First-principles data

[HSEsol] triclinic Cr6TiHfC4N4 [P-1, triclinic]: density of states within about 0.4 eV of the Fermi level = 0.217 states/eV per atom, energy of mixing from HfCr3C2N2 and TiCr3C2N2 in the C2/m structure = 9.920 meV/atom
[TASK] tetragonal Cu2RhTi [P4/mmm, tetragonal], neutral antisite rhodium on the titanium sublattice (Rh_{Ti}), supercell of 32 atoms: density of states within about 0.4 eV of the Fermi level = 0.766 states/eV per atom